Simulation summary

Calculations on TaNbSnO<sub>6</sub> (space group Cm) with hybrid DFT (HSE06) yield a formation energy from the elements of -2.49 eV per atom.
Calculations on SrSnS2 (space group Pmn21) with hybrid DFT (HSE06) (remark: doubtful: it includes the strain energy of another functional's geometry) yield a formation energy from the elements of -1.30 eV per atom.
With DFT-PBEsol, we obtain for MnCo<sub>2</sub>Ni<sub>5</sub> (space group Fmm2) a formation energy from the elements of -0.01 eV per atom.
With DFT-PBEsol, we obtain for Ti<sub>3</sub>Sb (space group Pm-3m) a formation energy from the elements of -0.39 eV per atom.